- a-In–Ga–Zn–O with cation ratio In:Ga:Zn = 5:1:6, Zn atom (bonded to 4 O; 2.24 Å from the defect) at an O vacancy (charge +2; the missing O was bonded to 1 In and 3 Zn; nearest metals Zn at 2.2 Å, In at 2.3 Å, Zn at 2.3 Å, Zn at 2.9 Å and Zn at 3.7 Å): r2SCAN (remark: such values missed their lab check; a learned potential made the glass; includes a lasting rearrangement of the glass) quadrupole coupling C_Q of ⁶⁷Zn -7.8 MHz, field-gradient asymmetry η 0.17
- a-In–Ga–Zn–O with cation ratio In:Ga:Zn = 1:3:6, Zn atom (bonded to 4 O; 3.07 Å from the defect) at an O vacancy holding one H (charge -1; as H on metal; the missing O was bonded to 4 Zn; nearest metals Zn at 1.6 Å, Zn at 1.8 Å, Zn at 1.8 Å, Zn at 2.3 Å and Zn at 3.1 Å): LAK on r²SCAN geometries (remark: such values missed their lab check; a learned potential made the glass; metals trap two of the electrons, and in HSE06 such forms are almost never as stable as charge +1) quadrupole coupling C_Q of ⁶⁷Zn 18.3 MHz